DFT results

We ran GGA-PBEsol on the band of the symmetric C-H stretch of CH3 bonded to Si (3 modes per cell) at the reacting site after the step O-H* + SiMe3(NMe2) → O-SiMe3* + HNMe2 on (0001) surface of α-quartz SiO2 bearing 9.7 geminal silanols per nm² (A_cell = 1.4 nm²) (remark: such values missed their lab check in r2SCAN+rVV10; the product may have lower forms) and found that its intensity-weighted mean harmonic frequency is 2952 1/cm.